Simulation summary

We ran DFT-PBEsol on orthorhombic BaCoO2 (Cmcm) and found that its ΔHf is -1.8 eV per atom.

When Ta2AsP (R3m) is calculated with MACE-MPA-0 (machine-learned potential), the ΔHf is -0.5 eV per atom.

We ran r2SCAN+D3(BJ) on hexagonal RePtMo2S8 (P-6m2) and found that its ΔHf is -0.6 eV per atom.

When cubic ordered Zr0.75Ti0.25O2 (P-43m) is calculated with SCAN, the ΔHf is -3.7 eV per atom.

We ran DFT-PBEsol on tetragonal Li5InF8 (I-4m2) and found that its ΔHf is -2.8 eV per atom.

We ran DFT-PBEsol on orthorhombic TiNbCSi (Pmm2) and found that its ΔHf is -0.3 eV per atom.

When hexagonal FrScO2 (P6_3/mmc) is calculated with r2SCAN+D3(BJ)-ATM, the ΔHf is -2.7 eV per atom.

We ran PET-OMat-S (machine-learned potential) on Ca3Cd6BiSb2 (C2/m) and found that its ΔHf is -0.4 eV per atom.

We ran SevenNet-l3i5 (machine-learned potential) on orthorhombic Sr2AgAuCo2Si4 (C222) and found that its ΔHf is -0.3 eV per atom.

We ran PET-OMat-S (machine-learned potential) on monoclinic GaAl3PSb3 (Cm) and found that its ΔHf is -0.2 eV per atom.

When tetragonal Ga4GeAs2Se (I-42m) is calculated with MACE-MPA-0+D3(BJ) (machine-learned potential), the ΔHf is -0.3 eV per atom.

When monoclinic Al3GaSe2S2 (Pm) is calculated with rVV10, the ΔHf is -0.8 eV per atom.

We ran DFT-r2SCAN on monoclinic Cs2RbIr3S6 (Cm) and found that its ΔHf is -0.8 eV per atom.

We ran SOGGA on orthorhombic Ti3Fe3Ir3InGa2 (Imm2) and found that its ΔHf is -0.6 eV per atom.

When tetragonal Cs2K2OAt2 (I4/mmm) is calculated with r2SCAN+D3(BJ), the ΔHf is -1.6 eV per atom.

When KBaBO3 (C2/m) is calculated with DFT-HSE06, the ΔHf is -2.5 eV per atom.

When tetragonal HfZrTa2Ge2 (I4mm) is calculated with r2SCAN+SOC, the ΔHf is -0.7 eV per atom.

We ran PET-OMat-S (machine-learned potential) on orthorhombic Ta2Mn2Ir3Rh (Fmmm) and found that its ΔHf is -0.5 eV per atom.

When monoclinic CdMg3ZnSTe4 (Cm) is calculated with DFT (LDA) (remark: doubtful: it includes the strain energy of another functional's geometry), the ΔHf is -0.7 eV per atom.

We ran DFT-PBEsol on tetragonal Ti2CuAl5 (P4/mmm) and found that its ΔHf is -0.3 eV per atom.

We ran DFT-HSE06 on orthorhombic AgGeNO (Pmmn) (remark: doubtful: it relaxed to a cell whose proportions differ from the given one's by over 8%) and found that its ΔHf is -0.2 eV per atom.

When orthorhombic Zr4RhCu (Cmmm) is calculated with optB86b-vdW (remark: doubtful: it includes the strain energy of another functional's geometry), the ΔHf is -0.4 eV per atom.

We ran rVV10 on InSiTe3 (P-31m) and found that its ΔHf is -0.2 eV per atom.

When KAgF6 (R-3m) is calculated with r2SCAN+D4, the ΔHf is -1.5 eV per atom.